At the MACE-MPA-0 (machine-learned potential) level, trigonal BaLaZn2Si2 (11-20) (P-3m1, No. 164) (8.5 Å thick layer) shows a surface energy σ of 0.91 J m-2. At the TASK level, rhombohedral SiC (carborundum) (R3m, No. 160) shows a computed smallest direct gap of 3.489 eV. In the lab, SiC (cubic, F-43m) shows a smallest direct gap of 6.0 eV (300 K). At the vdW-DF3-opt2 level, monoclinic Ag3Cu4 (010) (Cm, No. 8) (6.9 Å thick layer) shows a work function φ of 4.54 eV. At the HSE06 level, Pb_Si in cubic LiScNiSi (F-43m, No. 216) (on 1 of 8 sublattice sites) shows a computed largest energy gap near the Fermi level of 0.830 eV and a computed energy separation between the highest filled and lowest empty states of 0.830 eV. At the HISS level, the (11-20) surface of Mg2Cd3S5 (R-3m) (7.5 Å film) shows a computed smallest direct gap of 2.088 eV. At the PBEsol level, Al substituting for Ga in Sc4Rh2Ga (R-3m) (1 in 4) shows a substitution energy E_sub of 0.38 eV. According to LDA, Se_Co^0 in a sheet of CoPtSe4 (36-atom cell, chemical potentials of the pure elements) (remark: doubtful: it includes the strain energy of another functional's geometry) has a formation enthalpy of 0.93 eV. At the r²SCAN+rVV10 level, Zr_Y in rhombohedral YScCS (R3m, No. 160) (on 1 of 13 sublattice sites) shows a substitution energy E_sub of -0.44 eV. At the HSEsol level, hexagonal Y3Ir2RhZn3 (P-62m, No. 189) shows a density of states within about 0.4 eV of the Fermi energy of 0.389 states/eV per atom. According to PET-OMat-S (machine-learned potential), tetragonal Fe2Ni3Cu (P4/mmm, No. 123) has a V/N of 11.2 Å³ per atom. According to r²SCAN0, Ir_Al (next to 1 N) in rhombohedral Al6C3N2 (R-3m, No. 166) (on 1 of 24 sublattice sites) (remark: doubtful: the moment doesn't fit the electron count, so bands are partly filled on this k-mesh) has a computed largest energy gap near the Fermi level of 1.981 eV, a computed energy separation between the highest filled and lowest empty states of 0.000 eV, a M_tot per cell of 1 Bohr magnetons and a max. atomic spin moment m_s of 0.331 Bohr magnetons. At the PBEsol level, triclinic BaBiO3 (barium bismuth oxide) (P-1, No. 2) shows a density of states within about 0.4 eV of the Fermi energy of 0.083 states/eV per atom. According to r2SCAN, tetragonal Zr2CoNi9 (P4/mmm, No. 123) has a density of states within about 0.4 eV of the Fermi energy of 0.592 states/eV per atom, a spin polarisation of the electronic states near the Fermi level of -66.70 % and a max. atomic spin moment m_s of 2.221 Bohr magnetons. According to AM05, orthorhombic La2NiGaSi2 (100) (Imm2, No. 44) (4.1 Å thick layer) has a work function φ of 2.07 eV. At the PBEsol level, tetragonal RhNiSi2 (P4mm, No. 99) (remark: doubtful: the cell is unstable against strain in DFT) shows a C11 of 209.5 GPa, a C12 of 227.3 GPa, a C13 of 152.2 GPa, a C33 of 379.1 GPa and a C44 of 120.4 GPa. According to r2SCAN, Sr_Ba (14-fold site) in triclinic Ba2Mg3Si4 (P-1, No. 2) (on 1 of 8 sublattice sites) has a density of states within about 0.4 eV of the Fermi energy of 0.254 states/eV per atom. According to r2SCAN, orthorhombic MnPt6Zn5 (010) (Cmmm, No. 65) (18.1 Å thick layer) (remark: not the ground state) has a net magnetization of 0.38 μB/atom. At the HSE06 level, the (11-20) surface of Ti3VC2P2 (P3m1) (7.8 Å film) shows a computed energy gap of 0.00 eV. At the r2SCAN level, monoclinic Rb2AsSnH (P2_1/m, No. 11) shows a formation energy of -0.42 eV per atom. At the HSE06 level, CaBi2ZrO6 (R3) shows a computed largest energy gap near the Fermi level of 4.417 eV and a computed energy separation between the highest filled and lowest empty states of 4.417 eV. At the HSE06 level, Mn_V in paramontroseite vanadium(IV) oxide (on 1 of 8 sublattice sites) shows a density of states within about 0.4 eV of the Fermi energy of 0.001 states/eV per atom, a M_tot per cell of 10 Bohr magnetons and a max. atomic spin moment m_s of 2.813 Bohr magnetons. According to r²SCAN+D3(BJ)-ATM, monoclinic V7Mo2 (100) (C2/m, No. 12) (17.9 Å thick layer) (remark: doubtful: it includes the strain energy of another functional's geometry) has a surface energy σ of 3.34 J m-2. According to BEEF-vdW, the (10-11) surface of Zr10Ga6N (P-31m) (8.7 Å film) (remark: doubtful: it includes the strain energy of another functional's geometry) has a surface energy σ of 1.80 J m-2. At the HSE06 level, V_B^0 in tetragonal Cr5B2Ge (I4/mcm, No. 140) (32-atom cell, chemical potentials of the pure elements) (remark: doubtful: it includes the strain energy of another functional's geometry) shows a formation enthalpy of 2.42 eV. According to rVV10, a sheet of triclinic ordered ReS0.5Te1.5 (P-1, No. 2) (layer count 2) has an energy of cleavage of 0.46 J m-2. According to r2SCAN, Na_Mg in monoclinic CsK3Mg2Pb2 (Pm, No. 6) (on 1 of 8 sublattice sites) has a computed energy separation between the highest filled and lowest empty states of 0.000 eV. According to r2SCAN, a neutral P vacancy in Al4P2AsSb (Amm2) (48-atom cell) has a mean radial shift ⟨Δr⟩ of the defect's first neighbours (negative if inward) of -0.071 Å and a largest displacement magnitude among host-lattice atoms of 0.711 Å. At the PBEsol level, the (100) face of tetragonal Ni3Si (trinickel silicide) (I4/mmm, No. 139) (7.0 Å thick layer) shows a surface energy σ of 2.46 J m-2. At the PBEsol level, tetragonal Y5PdCu4 (P4/mmm, No. 123) shows a lowest zone-centre optic mode frequency (negative when imaginary) of 44.70 cm-1. At the HSE06 level, orthorhombic NbCoP (010) (Pnma, No. 62) (7.1 Å thick layer) (remark: doubtful: the gap is so narrow that the bands may be crossed or inverted) shows a computed smallest direct gap of 0.134 eV. At the PBEsol level, orthorhombic Ca2Zn3 (100) (Immm, No. 71) (4.4 Å thick layer) (remark: doubtful) shows a density of states within about 0.2 eV of the Fermi energy of 1.052 states/eV per atom. At the PBEsol level, H_i^0 in hexagonal Cu3Al (P6_3/mmc, No. 194) (24 atoms per supercell) shows a density of states within about 0.4 eV of the Fermi energy of 0.288 states/eV per atom.